{"compound": "Cu", "space_group": "Fm-3m", "system": "Ti-F pair (Ti on Cu's site and F on Cu's site), 108-site supercell, 4.17 Å apart, on lattice sites 3.57 Å apart, sharing no host neighbours", "method": "RPBE on rescaled r2SCAN geometries", "remark": "the same calculation in r2SCAN missed its lab check on indium's pairs in Cu and Ag", "pair binding energy (positive when binding is favorable) [eV]": -0.052}
{"compound": "molybdenite (molybdenum disulphide)", "space_group": "P63/mmc, No. 194", "system": "Cl_S-Re_Mo, 2H polytype, at the measured lattice, charge 0, atom: Mo with 5 S at 2.39 to 2.41 Å and 1 Cl at 2.49 Å, 2.5 Å from the defect", "method": "r2SCAN meta-GGA", "ground-state q_Bader(Mo) [e]": 1.26, "change in Mo Bader charge relative to the perfect crystal [e]": 0.02}
{"compound": "sinoite (disilicon dinitride oxide)", "system": "N_O-N_O, charge -1, spin 1/2, about Cs symmetry, nucleus: N with 3 Si at 1.72 to 1.73 Å, 2.76 Å from the atom with the most spin, mean of 2 alike", "method": "r2SCAN on HSE06 geometries", "remark": "this charge is never the stable one; in a test radical the isotropic part was over 25% off the all-electron value", "isotropic ¹⁴N hfcc [MHz]": 2.17, "nitrogen-14 anisotropic hyperfine parameter (A∥ − a)/2 [MHz]": 2.07}
{"compound": "non-crystalline In-Ga oxide of metal composition In:Ga = 1:2", "system": "Ga atom (bonded to 4 O; 2.43 Å from the defect) at an O vacancy holding two H (charge +2; as one H on metal and a hydroxyl; the missing O was bonded to 3 Ga; nearest metals Ga at 2.0 Å, Ga at 2.1 Å, Ga at 2.3 Å, Ga at 2.8 Å and Ga at 3.1 Å)", "method": "r2SCAN meta-GGA", "remark": "not checked against measurements; a learned potential made the glass; without the cell's charged background, about 0.2 eV higher per unit of positive charge; with the core hole its sign may differ", "initial-state Ga 1s core-level shift (CLS) from the mean Ga binding energy in the defect-free film [eV]": -0.24, "initial-state contribution to the Ga 1s binding energy shift, referenced to the same atom with no defect present [eV]": 0.02}
{"compound": "non-crystalline In-Ga oxide of metal composition In:Ga = 1:1", "system": "Ga atom (bonded to 4 O; 3.58 Å from the defect) at an O vacancy (charge +2; the missing O was bonded to 2 In and 1 Ga; nearest metals In at 2.1 Å, In at 2.7 Å, Ga at 3.0 Å, Ga at 3.0 Å and Ga at 3.2 Å)", "method": "r2SCAN meta-GGA", "remark": "such values missed their lab check; a learned potential made the glass; includes a lasting rearrangement of the glass", "⁷¹Ga NMR quadrupolar coupling parameter C_Q [MHz]": -16.6, "quadrupole asymmetry parameter η": 0.73}
{"compound": "amorphous Ga-Zn oxide (Ga:Zn = 2:1)", "system": "Ga atom (bonded to 4 O at 1.79 to 1.89 Å), defect-free, quenched sample 4", "method": "r2SCAN with semicore states", "remark": "such values missed their lab check; a learned potential made the glass; the sign means little, as η is near 1", "⁷¹Ga NMR quadrupolar coupling parameter C_Q [MHz]": -16.3}
{"compound": "elementary step N2H4* → NH2NH* + H* on F-covered Mo(321) with 10.8 preadsorbed F atoms per nm²", "system": "1.11 nm² of surface per periodic cell", "method": "harmonic transition-state theory on optB88-vdW//rev-vdW-DF2", "remark": "the same calculation in rev-vdW-DF2 missed its lab check on clean surfaces' barriers", "log10 of the site-normalized backward rate constant in s⁻¹ at unit coverages, 300 °C": 3.3}
{"compound": "bulk Ni", "space_group": "Fm-3m", "system": "etch reaction Ni(s) + HCOOH(g) → Ni(HCOO)(g) + 0.5 H2(g)", "method": "RPBE//r2SCAN+rVV10", "remark": "only r2SCAN+rVV10 has a lab check's verdict", "overall reaction energy per removed atom [eV]": 2.86}